DFT results

| compound | space group | functional | remark | highest zone-center phonon frequency [cm-1] |
|---|---|---|---|---|
| Ti2Zr2N3 | C2/m, #12 | MACE-MPA-0 (machine-learned potential) | without LO-TO splitting | 512 |
| BiSnCuTe3 | P2_1/m, #11 | PET-OMAD-S (machine-learned potential) | without LO-TO splitting | 198 |
| Bi2NiF8 | C2/m, #12 | rVV10 | not the ground state; without LO-TO splitting | 412 |
| HfTe4 | P4/mcc, #124 | PET-OMat-S (machine-learned potential) | without LO-TO splitting | 165 |
| BiSn3LiTe5 | R3m, #160 | GGA-PBEsol | without LO-TO splitting | 214 |
| Cu4Ag5 | P-3m1, #164 | SevenNet-0 (machine-learned potential) | without LO-TO splitting | 248 |
| Zn3La2Ba | P4/mmm, #123 | GGA-PBEsol | without LO-TO splitting | 122 |
| Ti2NiAu | P4mm | GGA-PBEsol | without LO-TO splitting | 301 |
| Mn3Hf2Ge | P6_3/mmc, #194 | GGA-PBEsol | without LO-TO splitting | 304 |
| Fe2La3B2N3 | I4/mmm, #139 | PET-OMat-S (machine-learned potential) | without LO-TO splitting | 889 |
| Ru2MoNb3 | P4/mmm, #123 | GGA-PBEsol | without LO-TO splitting | 247 |
| FeHfGe | P4/nmm, #129 | GGA-PBEsol | without LO-TO splitting | 308 |
| HfYSb | P4/nmm, #129 | GGA-PBEsol | without LO-TO splitting | 183 |
| Ga5Zn2Ag4 | C2/m, #12 | PET-OMAD-S (machine-learned potential) | without LO-TO splitting | 186 |
| Y6CSe5 | C2/m, #12 | GGA-PBEsol | without LO-TO splitting | 398 |
| In2MgSr8 | Immm, #71 | PET-OMat-S (machine-learned potential) | without LO-TO splitting | 148 |
| In4GaP5 | I-4m2 | SevenNet-0 (machine-learned potential) | without LO-TO splitting | 317 |
| RuMoHf2 | P4/mmm, #123 | GGA-PBEsol | without LO-TO splitting | 207 |
| Al3CuRu2 | Pmma, #51 | PET-OMAD-S (machine-learned potential) | without LO-TO splitting | 365 |
| MnMoAs | F-43m, #216 | PET-OMat-S (machine-learned potential) | without LO-TO splitting | 302 |
| Ga2Ni4Y2Sr | C2/m, #12 | MACE-MPA-0 (machine-learned potential) | without LO-TO splitting | 240 |
| BaIrPtO6 | P312 | SevenNet-0 (machine-learned potential) | without LO-TO splitting | 596 |
| Cu3Pd3Cr | P6_3/m, #176 | PET-OMat-S (machine-learned potential) | not the ground state; without LO-TO splitting | 226 |
| MoV2Si | Ama2, #40 | PET-MAD-S 1.6 (machine-learned potential) | without LO-TO splitting | 377 |